Calculated properties

- wurtzite AlN with 4.17% Mg and 4.17% Ge on the cation sublattice, cell and ions relaxed to zero stress, single Al44Mg2Ge2N48 SQS cell: DFT-LDA c-axis longitudinal acoustic velocity with piezoelectric stiffening 10.68 km s⁻¹
- wurtzite GaN with 16.7% Mg and 16.7% Hf on the cation sublattice, cell and ions relaxed to zero stress, single Ga32Mg8Hf8N48 SQS cell: DFT-LDA (remark: not checked against measurements) c-axis longitudinal acoustic velocity with piezoelectric stiffening 6.48 km s⁻¹
- wurtzite-type Al0.67Sc0.33N with yttrium substituted on 8.33% of the cation sites, cell and ions relaxed to zero stress, single Al28Sc16Y4N48 SQS cell: DFT (r2SCAN) c-axis longitudinal acoustic velocity with piezoelectric stiffening 8.32 km s⁻¹
- wurtzite AlN with Mg on 12.5% of the cation sites and Si on 12.5% of the cation sites, stress-free, one quasi-random Al36Mg6Si6N48 cell: r2SCAN+rVV10 c-axis longitudinal acoustic velocity with piezoelectric stiffening 10.83 km s⁻¹
- wurtzite AlN with P on 2.08% of the anion sites, stress-free, Al48PN47 cell: DFT (PBEsol) c-axis longitudinal acoustic velocity with piezoelectric stiffening 10.74 km s⁻¹
- wurtzite Al0.67Sc0.33N with Lu on 16.7% of the cation sites, stress-free, one quasi-random Al24Sc16Lu8N48 cell: DFT (PBEsol) c-axis longitudinal acoustic velocity with piezoelectric stiffening 6.62 km s⁻¹
- wurtzite-type Al0.75Sc0.25N with gallium substituted on 16.7% of the cation sites, (0001)-oriented film at +3% biaxial strain, single Al28Sc12Ga8N48 special quasirandom structure: DFT (r2SCAN) (remark: not checked against measurements) c-axis longitudinal acoustic velocity with piezoelectric stiffening 8.36 km s⁻¹
- w-Al0.67Sc0.33N with Be at 12.5% of the metal sites and charge-balancing vacancies at 4.17% of the N sites, cell and ions relaxed to zero stress, single Al26Sc16Be6N46 SQS cell: hybrid DFT (HSE06) c-axis longitudinal acoustic velocity with piezoelectric stiffening 8.48 km s⁻¹
- wurtzite-type Al0.75Sc0.25N with gallium substituted on 25% of the cation sites, cell and ions relaxed to zero stress, single Al24Sc12Ga12N48 SQS cell: DFT (PBEsol) c-axis longitudinal acoustic velocity with piezoelectric stiffening 8.28 km s⁻¹
- wurtzite AlN with Hf on 6.25% of the cation sites and compensating vacancies on 2.08% of the cation sites, (0001) film at +1% biaxial strain, one quasi-random Al44Hf3N48 cell: DFT (PBEsol) (remark: not checked against measurements) c-axis longitudinal acoustic velocity with piezoelectric stiffening 9.04 km s⁻¹
- wurtzite AlN with 16.7% Ca and 8.33% Ta on the cation sublattice, cell and ions relaxed to zero stress, single Al36Ca8Ta4N48 SQS cell: DFT (r2SCAN) c-axis longitudinal acoustic velocity with piezoelectric stiffening 8.31 km s⁻¹
- wurtzite AlN with 4.17% In and 4.17% Lu on the cation sublattice, cell and ions relaxed to zero stress, single Al44In2Lu2N48 SQS cell: hybrid DFT (HSE06) c-axis longitudinal acoustic velocity with piezoelectric stiffening 9.82 km s⁻¹